First-principles data

Q: What does r2SCAN+rVV10 give for orthorhombic AgAsSe (Pnma, No. 62)?
A: The E_form is -0.1 eV atom⁻¹.

Task: estimate the r2SCAN result for half-Heusler AsIrZr.
Answer: E_form -1.1 eV atom⁻¹

Task: estimate the r2SCAN result for Tm3AsSe2 (Immm).
Answer: E_form -1.9 eV atom⁻¹

Q: What does r2SCAN+D4 give for trigonal BiCu2S4Sb (P3m1, No. 156)?
A: The E_form is -0.3 eV atom⁻¹.

Q: What does HSEsol give for triclinic BaLa2O4 (P1, No. 1)?
A: The E_form is -3.3 eV atom⁻¹.

Task: estimate the HSE06 result for monoclinic F24GeMg2Zn9 (C2/m, No. 12).
Answer: E_form -2.6 eV atom⁻¹

Task: estimate the PBEsol result for Ta3VAsP3 (Pmm2).
Answer: E_form -0.9 eV atom⁻¹

Q: What does r2SCAN give for orthorhombic InN5Zr3 (Cmcm, No. 63)?
A: The E_form is -1.3 eV atom⁻¹.

Q: What does r2SCAN give for tetragonal GeMoO4 (I4_1md, No. 109)?
A: The E_form is -1.9 eV atom⁻¹.

Task: estimate the r2SCAN result for orthorhombic AsIn2O8V (Pmma, No. 51).
Answer: E_form -1.9 eV atom⁻¹

Task: estimate the r2SCAN result for tetragonal Hg2Ir4Sc3 (I4/mmm, No. 139).
Answer: E_form -0.6 eV atom⁻¹

Task: estimate the r2SCAN result for triclinic Hf7O16Ru (P1, No. 1).
Answer: E_form -3.4 eV atom⁻¹